| compound | case | method | remark | vacuum level offset between the modified and unmodified surfaces (modified minus unmodified), referenced to the bulk-like region of the slab [eV] |
|---|---|---|---|---|
| OH/H-terminated Si(100)-(2×1), one OH and one H per dimer with the OH all on one side of the row, with 0.8 OH per nm² replaced by F | cell area 1.18 nm² | rev-vdW-DF2//r²SCAN+rVV10 | r2SCAN+rVV10 missed its lab check on level shifts | 0.23 |